Calculated properties

formula	space group	system	theory	remark	result
a Si dangling bond (backed by three C) near the interface of SiO2 on the polar faces of 4H-SiC (model 2)	-	0.7 Å into the 4H-SiC from interface 1, the Si face, (0001), of 4H-SiC against SiO2, total charge 0, reaction: Si• + H2 → Si-H + H	r²SCAN+rVV10	one path at one site in one model; the end is hardly a minimum; the same calculation in HSE06 missed its lab check	reverse barrier 0.02 eV; reaction energy (final less initial state) 0.55 eV
gas-phase reaction Fe(CO)4(NCMe) → Fe(CO)4 + MeCN	-	NCMe: acetonitrile	r²SCAN-D4//PBE0-D3(BJ)	this method missed its lab check; a ground state's spin is unsure	bond dissociation enthalpy at 298 K 111.4 kJ/mol
intermediate minimum on the reaction profile for In–Sb scission by OH⁻ in the water-solvated InSb model cluster In(OH)₂(H₂O)-SbH₂	-	3 further explicit waters, etchant at 1 mol/L, hydrolysis; at this point: with the bond broken and no new group other than water on the metal	B3LYP-D4/C-PCM	-	In-Sb distance (bond to the leaving group) 4.386 Å
corundum (Al₂O₃)	-	Al vacancy, charge 0, spin 3/2, about C3 symmetry, nucleus: Al with 6 O at 1.85 to 1.97 Å, 4.0 Å from the atom with the most spin, mean of 3 alike	PBEsol on HSE06 geometries	the ground state is unsure; the isotropic part lacks core polarization	isotropic ²⁷Al hyperfine coupling a 1.57 MHz; axial ²⁷Al hyperfine coupling b (A∥ = a + 2b) 0.70 MHz
α-quartz SiO₂(0001) with a geminal silanol density of 9.7 nm⁻²	-	N atom (in C12H31N4W; bonded to C and W; N-C 1.43 Å, N-W 1.76 Å) of reacted W(NtBu)2(NMe2)2 (turned into C12H31N4W (with H from the slab, on O)), adsorbed at an areal density of 0.70/nm²	HSE06 ΔSCF on r²SCAN+rVV10 geometries	its lab check passed, but had no case like this; other products may be lower	core-level N 1s binding energy (from the vacuum level of the adsorbate-free surface, calibrated to one measured line) 402.15 eV
the reaction CoH(PF2)* → Co(PF2)* + H* on Al/Co-terminated CoAl(110)	-	-	optB88-vdW//rev-vdW-DF2	the same calculation in rev-vdW-DF2 missed its lab check	activation barrier from the adsorbed reactant 0.17 eV
gaseous PbI2⁺	-	doublet, rearranged, cation of: lead diiodide	ωB97X-D3(BJ)	-	Hirshfeld charge on the Pb atom 0.73 e; Hirshfeld charge on each I atom 0.14 e; Hirshfeld spin population on the Pb atom 0.00; Hirshfeld spin population on each I atom 0.50
Fe⁺ production in the gas phase through e⁻ + FeI → Fe⁺ + I + 2e⁻	-	-	B2GP-PLYP-D3(BJ)//ωB97X-D3(BJ)	not checked against measurements; includes a large, rough spin-orbit shift; a ground state's spin is unsure	thermochemical threshold energy at 0 K 9.91 eV
amorphous In-Zn oxide (In:Zn = 1:1)	-	Zn atom (bonded to 4 O at 1.93 to 2.01 Å) (the lower in coupling of 2 such), defect-free, quenched sample 2	LAK on r²SCAN geometries	such values missed their lab check; a learned potential made the glass	quadrupole coupling C_Q of ⁶⁷Zn 12.9 MHz
the gas-phase reaction GaEt3(NH2Me) → GaEt3 + MeNH2	-	-	ωB97M(2)//PBE0-D3(BJ)	this method missed its lab check	bond dissociation enthalpy at 298 K 82.7 kJ/mol
CH₃CHCH₂(ads) → CH₃CCH₂(ads) + H(ads) on RhAl(110) with mixed Al/Rh termination	-	-	RPBE//rev-vdW-DF2	-	activation barrier from the adsorbed reactant 0.98 eV; energy of the transition state relative to the gas-phase reactant 0.78 eV
zinc blende GaAs	-	Si interstitial, q = +2, defect density 1×10²⁰ cm⁻³, RTA at 300 K, without phonon-carrier scattering	HSE06 (partly with r²SCAN force constants) + T-matrix and Boltzmann transport	the same calculation in r2SCAN missed its lab check on dopants that give free carriers; the defect's scattering is probably a little low; from a small supercell, whose images affect the defect strongly	phonon frequency (below which 50% of the heat is carried) 1.4 THz; phonon mean free path (below which 50% of the heat is carried) 390 nm
F/NH-terminated a-Si₃N₄ (4.3 F/nm², 4.3 NH/nm²)	-	etch step (*N)SiF3 + H(g) → *N• + SiHF3(g) (H• breaking the last Si-N back bond, from the Si side; once the site has reacted with 2 HF), at a site with one Si that starts bonded to F at 1.57, F at 1.58, F at 1.58 and N at 1.67 Å, whose 1.67 Å bond breaks, 1.16 nm² cell	HSE06-D3(BJ)//r²SCAN+rVV10	its edge-sharing tetrahedra may be unusually reactive; one patch of a glass that a learned potential made; one site of one small amorphous model; the surface is metastable, as it has a lower form	calculated gap of the thin slab with its surface states (after the step, with any gaseous product gone) 1.96 eV; highest occupied level of the slab (after the step, with any gaseous product gone, relative to vacuum) -6.65 eV; lowest unoccupied level of the slab (after the step, with any gaseous product gone, relative to vacuum) -4.68 eV
gaseous IrS2	-	name: iridium disulfide	ωB97M-V//ωB97X-D3(BJ)	not checked against measurements	anion vertical detachment energy 3.27 eV
non-crystalline In-Ga oxide of metal composition In:Ga = 1:2	-	O atom (bonded to 3 Ga; 3.93 Å from the defect) at an O vacancy holding two H (charge +2; as one H on metal and a hydroxyl; the missing O was bonded to 4 Ga; nearest metals Ga at 1.8 Å, Ga at 2.0 Å, Ga at 2.2 Å, Ga at 2.2 Å and Ga at 3.3 Å)	LAK on r²SCAN geometries	such values missed their lab check; a learned potential made the glass	quadrupole coupling C_Q of ¹⁷O 4.77 MHz
the gas-phase reaction Sn(hfac)2 + H2O → Sn(OH)(hfac) + Hhfac	-	hfac: hexafluoroacetylacetonato	ωB97M-V//PBE0-D3(BJ)	not checked against measurements	reaction enthalpy at 298 K 63.6 kJ/mol; Gibbs energy of reaction at 298 K and 1 bar 48 kJ/mol; Gibbs energy of reaction at 500 K and 1 bar 35 kJ/mol; Gibbs energy of reaction at 700 K and 1 bar 22 kJ/mol
NiAl	Pm-3m	Cl trapped at a vacancy of Ni, Cl next to 8 Al and 6 Ni	RPBE on rescaled r²SCAN geometries	not checked against measurements; the small cell strains the interstitial, raising its energy	binding energy of interstitial Cl to the vacancy (positive if they attract, without zero-point energy) 2.89 eV; binding energy of interstitial Cl to the vacancy (positive if they attract, with zero-point energy from r2SCAN) 2.93 eV
disordered RuO2 layer on Ru(0001), with 3.8 OH per nm² (a model of ruthenium's native oxide)	-	reaction [C4H9S]* + Ru(tmm)(CO)3 → [C4H9S]Ru(tmm)(CO)2* + CO (Ru(tmm)(CO)3 = tricarbonyl(trimethylenemethane)ruthenium) at a full inhibitor layer of butanethiol (bound by BuSH + OH* → C4H9S* + H2O; 3.8 per nm²), 1.57 nm² cell	r²SCAN+rVV10	one patch of a glass that a learned potential made	reacting Ru-S distance at the transition state 3.75 Å; reacting Ru-C distance at the transition state 3.37 Å
amorphous In-Ga-Zn oxide (In:Ga:Zn = 3:1:1)	-	O atom (bonded to 2 In and 1 Ga; 3.55 Å from the defect) at interstitial H (charge -1; as H on metal; nearest metals In at 1.8 Å, In at 2.2 Å, Ga at 2.9 Å, In at 3.0 Å and Zn at 3.7 Å)	r2SCAN	not checked against measurements; a learned potential made the glass; usually not the lowest form at this charge; includes a lasting rearrangement of the glass; without the cell's charged background, about 0.2 eV higher per unit of positive charge; with the core hole its sign may differ	initial-state O 1s binding-energy shift (relative to its element's mean in the defect-free film) 0.01 eV; initial-state O 1s binding-energy shift (relative to the same atom without the defect) -0.15 eV
bare Mo(110) slab	-	surface Mo atom (bonded to 10 Mo, and to N of the adsorbate; 0.2 Å above the adsorbate-free surface's top heavy atom; one of 2 alike) beside intact adsorbed Hf(NMe2)4, adsorbed at an areal density of 0.89/nm²	r²SCAN+rVV10	-	shortest bond length Mo-Mo 2.72 Å; longest bond length Mo-Mo 3.22 Å; bond length Mo-N (to the adsorbate) 2.32 Å
dissociation of an isolated GeO(OH) molecule into Ge(OH) and O⁻ upon capture of a free electron	-	-	ωB97M-V//ωB97X-D3(BJ)	not checked against measurements	thermochemical threshold energy at 0 K 2.56 eV
gaseous MgCl(OH)	-	-	PBE0-D3(BJ)	-	Mg-Cl distance (centre to ligand) 2.176 Å; Mg-O distance (centre to ligand) 1.761 Å; intrinsic atomic orbital charge on the central Mg 1.68 e; Bader charge on the central Mg 1.73 e
elementary step AlH₂Cl* + * → AlHCl* + H* on Ir(111)	-	-	harmonic transition-state theory on r²SCAN+rVV10//rev-vdW-DF2	the same calculation in rev-vdW-DF2 missed its lab check on barriers; a bond is so stretched that an adsorbate may be little more than its pieces	log10 of the forward rate constant in s⁻¹ (200 °C) 11.8; log10 of the forward rate constant in s⁻¹ (300 °C) 12.1; log10 of the forward rate constant in s⁻¹ (400 °C) 12.3; log10 of the backward rate constant in s⁻¹ (300 °C, per site at unit coverages) 12.6
non-crystalline Ga-Zn oxide of metal composition Ga:Zn = 1:1	-	O atom (of a hydroxyl; neighbours Zn at 2.05 Å (which has 4 O), Zn at 2.05 Å (4 O), Ga at 2.19 Å (5 O); H at 0.977 Å; 0.98 Å from the defect) at interstitial H (charge +1; as a hydroxyl; nearest metals Zn at 2.4 Å, Zn at 2.4 Å, Zn at 2.5 Å, Ga at 2.6 Å and Ga at 2.7 Å)	r²SCAN ΔSCF	a learned potential made the glass; includes a lasting rearrangement of the glass; without the cell's charged background, about 0.2 eV higher per unit of positive charge	core-level O 1s binding-energy shift (relative to its element's mean in the defect-free film) 1.05 eV
TiI4 adsorbed on Si0.5Ge0.5(100)-(2×1), with one H on each dimer atom	-	coverage 0.82 per nm², intact	r²SCAN+rVV10	one random arrangement of the alloy	deformation energy of the surface 0.01 eV; deformation energy of the adsorbate 0.00 eV; interaction energy of the deformed adsorbate and surface -0.50 eV; nonlocal dispersion term of the adsorption energy -0.39 eV; zero-point energy change on adsorption 0.01 eV; highest harmonic wavenumber of the adsorbate 329 cm-1
diffusion of subsurface N toward the Cu(100) surface	-	nitrogen at 1.7 atoms per nm², moving from its lowest energy minimum at depths of 2.15 to 4.3 Å to its lowest at depths up to 2.15 Å	RPBE + harmonic transition-state theory on rescaled rev-vdW-DF2 geometries and vibrations	-	log10 of the rate constant in s⁻¹ (200 °C) 3.7; log10 of the rate constant in s⁻¹ (300 °C) 5.4; log10 of the rate constant in s⁻¹ (400 °C) 6.5
Al₃Sc	Pm3̄m	vacancy-mediated Cr diffusion, substitutional on the Al site, paired with V_Al	r2SCAN	this method missed its lab check	activation energy of diffusion at a fixed vacancy concentration 1.23 eV
isolated neutral Na–V atom pair	-	lowest-energy electronic solution found, head-on encounter, energy as ECM	scalar-relativistic Hartree-Fock	not checked against measurements	distance of closest approach (at 1000 eV) 0.4119 Å; distance of closest approach (at 3000 eV) 0.2579 Å
wurtzite Al0.75Sc0.25N with Gd on 12.5% of the cation sites	-	stress-free, one quasi-random Al30Sc12Gd6N48 cell, single domain	r²SCAN+rVV10	not checked against measurements	elastic constant C11 270 GPa; elastic constant C12 144 GPa; elastic constant C13 126 GPa; elastic constant C33 210 GPa; elastic constant C44 91 GPa
the reactant complex of the gas-phase oxidative addition W(CO)5 + SiH2Cl2 → WH(SiHCl2)(CO)5	-	singlet	ωB97X-D3(BJ)	-	entropy at 298 K and 1 bar relative to the separated reactants -158.8 J/(mol K); W-Cl distance (additional bond between the two reactants) 2.64 Å; W-Cl Mayer bond order (additional bond between the two reactants) 0.28; total Hirshfeld charge on the first reactant's atoms -0.21 e
V_O near the m-HfO₂(001)/a-SiO₂ interface	-	2.0 Å from interface 1 in a-SiO₂, coordinated by 2 Si	HSE06	one site in one model	net spin moment (charge state +1) 1 μB; shortest distance across the vacancy, Si-Si (charge state +1) 3.67 Å; largest Hirshfeld spin of one atom, on Si (charge state +1) 0.66 μB
ferroelectric orthorhombic HfO₂	-	vanadium at the Hf position	DD-RSH-CAM	this method missed its lab check on levels	zero phonon line (electron capture at charge 0) 4.45 eV; relaxation energy (electron capture at charge 0) 1.69 eV; mean phonon energy (electron capture at charge 0) 75 meV; lower bound on the Huang Rhys factor (electron capture at charge 0) 22.4; classical barrier to nonradiative capture (electron capture at charge 0) 1.13 eV; emission peak if radiative (electron capture at charge 0) 2.76 eV